Calculated properties

AM05 gives tetragonal ClLaO (P4/nmm) (-3% (001) biaxial strain) an energy relative to the unstrained structure of 15.31 meV atom⁻¹ and a direction-averaged in-plane stress σip (positive for tension) of -4.394 GPa.
PBE gives In2GeSiO7 (C2/m) (C2/m order with 100% unlike pairs) a relative energy vs. Cm ordering of 0.498 meV atom⁻¹.